Simulation summary

When Mg3P2 (space group P-3m1) is calculated with PBE, the energy of formation is -0.65 eV/atom. Measurements on Mg3P2 (Ia-3) find a formation enthalpy of -464.6 kJ/mol (298 K, relative to white phosphorus).
When CTa (space group No. 156) is calculated with r²SCAN, the density of states within about 0.4 eV of the Fermi level is 0.370 states/eV per atom.
When L12 AuAg3 (space group Pm-3m) is calculated with PET-OMat-S (machine-learned potential), the volume is 17.8 Å³/atom.
When LaAlO3 (space group I4/mcm) (at 2 GPa) is calculated with PBEsol, the density is 6.653 g/cm³, the mean distance to the nearest neighbour is 2.016 Å and the shortest distance from Al to another atom is 1.892 Å. As measured, LaAlO3 (pseudocubic perovskite, R-3c) at ambient pressure has a density of 6.51 g/cm³ (single crystal, 298 K).